Calculated properties

[r2SCAN+rVV10] hydroxylated α-cristobalite SiO2(101) (single silanols, 4.9 OH/nm²), band of the O-H stretch of hydrogen-bonded OH bonded to Al and Si (one mode per cell) at the reacting site after the step Al-O-H* + Hf(NMe2)4 → Al-O-Hf(NMe2)3* + HNMe2 (earlier: AlMe3 monomer binds at O-H and loses Me as CH4, then H2O replaces the grafted group's Me with OH, releasing CH4 (twice)), 1.6 nm² cell (remark: such values missed their lab check in r2SCAN+rVV10; the product may have lower forms): harmonic frequency ω = 3363 1/cm, vibrational wavenumber in the harmonic approximation with hydrogen exchanged for deuterium = 2451 1/cm